DFT results

Crystal & Symmetry & Theory & Compression modulus [GPa] \\
\hline
half-Heusler LuPdBi & F-43m & r2SCAN+rVV10 & 96 \\
tetragonal YCu6Si2 & P4/mmm & DFT (r2SCAN) & 136 \\
Pb31FeSe32 & Pm-3m & r2SCAN+rVV10 & 55 \\
tetragonal Ce4Ge2Bi & I-42d & r2SCAN+rVV10 & 50 \\